Task: estimate the r2SCAN+U result for hexagonal Ba₂FeNbO₆ [P6₃/mmc].
Answer: 1D u_rms(Ba) at 0 K 0.036 Å, 1D u_rms(Fe) at 0 K 0.040 Å, 1D u_rms(Nb) at 0 K 0.031 Å and 1D u_rms(O) at 0 K 0.059 Å

Q: What does r²SCAN give for cubic HfB₁₂ [Fm3̄m]?
A: The 1D u_rms(Hf) at 0 K is 0.034 Å and the 1D u_rms(B) at 0 K is 0.053 Å.

Task: estimate the r²SCAN result for cubic TiFeIrGa [F4̄3m].
Answer: 1D u_rms(Ti) at 0 K 0.038 Å, 1D u_rms(Fe) at 0 K 0.038 Å, 1D u_rms(Ir) at 0 K 0.026 Å and 1D u_rms(Ga) at 0 K 0.037 Å

Task: estimate the r2SCAN+rVV10 result for monoclinic Sr₃Ga₂Sb₄ [C2/c].
Answer: 1D u_rms(Sr) at 0 K 0.048 Å, 1D u_rms(Ga) at 0 K 0.047 Å and 1D u_rms(Sb) at 0 K 0.041 Å

Task: estimate the r²SCAN result for orthorhombic La₃OsO₇ [Cmcm].
Answer: 1D u_rms(La) at 0 K 0.035 Å, 1D u_rms(Os) at 0 K 0.026 Å and 1D u_rms(O) at 0 K 0.060 Å

Task: estimate the r2SCAN+U result for tavorite LiNi(SO₄)F.
Answer: 1D u_rms(Li) at 0 K 0.092 Å, 1D u_rms(Ni) at 0 K 0.041 Å, 1D u_rms(S) at 0 K 0.041 Å, 1D u_rms(O) at 0 K 0.061 Å and 1D u_rms(F) at 0 K 0.060 Å

Task: estimate the r²SCAN result for orthorhombic BaAu₂P₄ [Fddd].
Answer: 1D u_rms(Ba) at 0 K 0.047 Å, 1D u_rms(Au) at 0 K 0.037 Å and 1D u_rms(P) at 0 K 0.052 Å

Task: estimate the r2SCAN+U result for cubic Na₃Co(CO₃)₂Cl [Fd3̄].
Answer: 1D u_rms(Na) at 0 K 0.067 Å, 1D u_rms(Co) at 0 K 0.043 Å, 1D u_rms(C) at 0 K 0.051 Å, 1D u_rms(O) at 0 K 0.062 Å and 1D u_rms(Cl) at 0 K 0.066 Å